Computed values

| Formula | Symmetry | Method | Calculated largest spacing between adjacent energy levels near the Fermi level [eV] | Calculated highest occupied to lowest unoccupied eigenvalue gap [eV] |
|---|---|---|---|---|
| In2PAs | Cm | r2SCAN0 | 1.660 | 1.660 |